First-principles data

Calculations on Al8P5Bi3 (space group Pm) with PBEsol+D3(BJ) (remark: doubtful: it includes the strain energy of another functional's geometry) yield an E_form of -0.17 eV/atom. With DFT-HSE06, we obtain for Sc2CrC2 (space group C2/m) (remark: doubtful: it includes the strain energy of another functional's geometry) an E_form of -0.29 eV/atom. With DFT-PBEsol, we obtain for Cs3CrF6 (space group Fm-3m) an E_form of -2.79 eV/atom. Calculations on Hf2Pd2Au (space group Cmcm) with DFT-r2SCAN yield an E_form of -0.73 eV/atom.